We ran optB88-vdW on rev-vdW-DF2 geometries on an ordered monolayer of the alcohol C4H10O (R-OH → RO* + ½ H2, R = butyl) on bare Mo(110) surface (remark: this kind of calculation missed its lab check) and found that its optimal packing density among 3.58, 4.09 and 4.77 (lowest energy per molecule) is 3.58 molecules/nm². We ran BEEF-vdW on rescaled rev-vdW-DF2 geometries on Hf substituted for one Ti atom 4.2 Å below the TiN(100) surface (remark: the same calculation in rev-vdW-DF2 missed its lab check on pure metals) and found that its reaction energy ΔE for host + Hf(s) → Hf-substituted host + Ti(s) is 0.21 eV.